Calculated properties

NbAu2 [P6/mmm, no. 191], titanium at the gold position, sublattice concentration 1/18 by HSE06 (remark: doubtful) -> net magnetic moment of the simulation cell (spin only) 2.771 Bohr magnetons
SrCuBi [P4/nmm, no. 129] by PBEsol -> E_form -0.5 eV atom⁻¹
Ir2ZnAl, (110) film, approximately 13 Å thick, with Sc on the outermost Ir sites by HISS -> vacuum work function 2.8 eV
(010) BaSrCdPBi surface [Cmc2_1, no. 36], 17.0 Å thick layer by HSE06 -> calculated energy band gap 0.3 eV